DFT results

- RuAl (ruthenium monoaluminide), film, in (110) orientation,, thickness of about 11 Å, with substitution of the outermost Al by Ta: DFT (PBE) work function 4.85 eV
- In5AlN6 in P31m, #157: MACE-MPA-0 (machine-learned potential) average volume per atom 15.1 Å^3/atom
- Ti2Cu in I4/mmm, (100) surface, 4.3 Å film: DFT (PBEsol) work function 3.81 eV
- ordered Ga0.25Al0.75N in Cm, #8, (010) surface, 7.9 Å thick film: HSE06@PBE conduction band minimum below the vacuum level 2.95 eV
- B11 CuTi, (101) surface, 11.1 Å thick film: DFT (PBEsol) density of states N(E) averaged over approximately EF ± 0.2 eV 0.909 states/eV per atom
- PbSi5 in P3m1, #156, (11-20) surface, 6.0 Å thick film: PET-OMAD-S (machine-learned potential) γ_surf 0.88 J/m^2
- MoSi3C4 in P3m1, (11-20) surface, 7.7 Å film: r²SCAN+rVV10 (remark: doubtful: it includes the strain energy of another functional's geometry) γ_surf 2.71 J/m^2
- Ga2InAs3 in Cm, #8, Si substitutional on Ga (Si_Ga) (site 2 of 2), +0.8% equibiaxial strain in (10-10) ∥ cubic {211}, replacing 1 in every 8: DFT (PBEsol) a 7.095 Å, unit cell dimension b 4.137 Å, lattice constant c 10.17 Å, average distance from the dopant site to its 4 nearest neighbors 2.443 Å, volume change per atom 0.445 %